La4Ru4Si3Ge (space group I4mm, no. 107) (external pressure of 1 GPa) was studied in r2SCAN, where its change in volume equals -1.555 %.
Within PBEsol, Rb2Cd2F4BrCl (space group I4mm) (at 1 GPa) is found to have a change in volume of -3.404 %.
In3Al2AsSb4 (space group R3m, no. 160) (external pressure of 1 GPa) was studied in r2SCAN, where its change in volume equals -1.893 %.
B4N2PAs (space group P3m1, no. 156) (external pressure of 6 GPa) was studied in r2SCAN, where its change in volume equals -2.751 %.